DFT results

- triclinic IrMo<sub>2</sub>Nb<sub>2</sub>PtW<sub>2</sub> (space group P1), (2,2) superlattice: r2SCAN meta-GGA mean W–neighbor distance (14 nearest neighbors) 2.930 Å
- 2H-BaMnO3 (space group P63/mmc): TASK (remark: not the ground state) magnetization M 0.60 μ_B/atom
- tetragonal strontium europium silicide SrEuSi<sub>4</sub> (space group I-4m2): SevenNet-l3i5 (machine-learned potential) volume 21.9 Å^3/atom
- Cr<sub>2</sub>Se<sub>2</sub>Te, 2D form, parallel bilayer, Te over a deeper Se site of the adjacent layer: r²SCAN+rVV10 (remark: doubtful) WF 5.61 eV
- trigonal cadmium mercury zinc sulfide CdHgZn<sub>2</sub>S<sub>4</sub> (space group P3m1), (1,1) superlattice: DFT (PBEsol) volume 22.0 Å^3/atom
- trigonal As<sub>4</sub>In<sub>6</sub>PSb (space group P3m1), (1,1) superlattice: PET-OMAD-S (machine-learned potential) K<sub>0</sub> 52 GPa
- rhombohedral zinc mercury hafnium oxide ZnHgHf<sub>2</sub>O<sub>6</sub> (space group R32), (1,1) superlattice: MACE-MPA-0 (machine-learned potential) K<sub>0</sub> 174 GPa
- monoclinic intermetallic TiTaMo<sub>2</sub> (space group C2/m): MACE-MPA-0 (machine-learned potential) E<sub>form</sub> -0.09 eV/atom
- tetragonal strontium titanium oxide (SrTiO<sub>3</sub>) (space group P4mm): DFT (PBEsol) (remark: doubtful) hole conductivity effective mass (directional harmonic mean) 1.162 m_0
- zirconium disulphide (ZrS<sub>2</sub>), 2D form, 2L, θ = 180°, S atop S: rev-vdW-DF2 E<sub>vac</sub> − E<sub>VBM</sub> 6.54 eV
- trigonal GaIn<sub>3</sub>S<sub>2</sub>Se<sub>2</sub> (space group P3m1): PBE+D3(BJ) hole conductivity effective mass (directional harmonic mean) 0.225 m_0
- tetragonal strontium magnesium tetrafluoride (SrMgF<sub>4</sub>) (space group P4/mmm): DFT (PBEsol) cell parameter a 3.755 Å, c-axis length 5.511 Å, volumetric mass density 4.016 g/cm3, mean NN distance 2.271 Å, mean Mg–neighbor distance (8 nearest neighbors) 2.240 Å [measured: SrMgF4 (Cmcm): density 3.9 g/cm³ (X-ray density, X-ray powder diffraction)]
- tetragonal intermetallic NiWNb<sub>2</sub>Mo<sub>4</sub> (space group P4/nmm), (2,2) superlattice: DFT (PBE) density of electronic states g(E) within roughly 0.4 eV on either side of the Fermi level 1.024 states/eV per atom, G<sub>Hill</sub> 84.79 GPa, Hill Young's modulus E<sub>H</sub> 226.2 GPa
- indium gallium telluride InGaTe<sub>2</sub>, 2D form, parallel bilayer, Te-on-Te stacking: PBEsol+D4 (remark: doubtful) EA 3.94 eV
- Ni4SiGe3 (space group Pm): DFT (PBEsol) density of electronic states g(E) within roughly 0.4 eV on either side of the Fermi level 0.300 states/eV per atom
- WTe2, sheet, two layers, parallel, Te over Te: DFT-LDA calculated minimum direct energy gap 1.074 eV